First-principles data

bare Mo(110), band of the antisymmetric C-H stretch of CH3 bonded to Si (2 modes per cell) at the reacting site after the step SiHMe3 → SiMe3* + H*, 1.1 nm² cell by r2SCAN+rVV10 (remark: not checked against measurements; the product may have lower forms) => infrared intensity (per cell, field normal to the surface) 2.9 km/mol
Q³ α-cristobalite SiO2(101) surface (4.9 SiOH nm⁻²), band of the La-O stretch of OH bonded to La (one mode per cell) at the reacting site before the step La-O-H* + HfCl4 → La-O-HfCl3* + HCl (earlier: LaCp3 binds at O-H and loses Cp as CpH, then H2O replaces the grafted group's Cp with OH, releasing CpH (twice)), lateral cell size 1.6 nm² by r2SCAN+rVV10 (remark: not checked against measurements; other bonds also changed, which the equation doesn't show; less sure, as it couples to atoms that were held) => infrared intensity (per cell, field normal to the surface) 120 km/mol
hydroxylated bixbyite Y2O3(111) surface with 3.1 bridging OH/nm², band of the symmetric Si-C stretch of CH3 bonded to Si (one mode per cell) at the reacting site after the step O-H* + SiMe3(NMe2) → O-SiMe3* + HNMe2, lateral cell size 1.9 nm² by DFT-PBEsol (remark: not checked against measurements; the product may have lower forms; rough, from few k-points) => infrared intensity (per cell, summed over both in-plane directions) 0.5 km/mol
bare (111)-oriented Ir, band of the rock of CH3 bonded to N (the highest in wavenumber of 3 such; one mode per cell) at the reacting site after the step SiMe3* → SiMe2* + Me* (earlier: SiMe3(NMe2) dissociates at its bond to NMe2), lateral cell size 1.0 nm² by rev-vdW-DF2 (remark: not checked against measurements; the product may have lower forms) => infrared intensity (per cell, field normal to the surface) 0.5 km/mol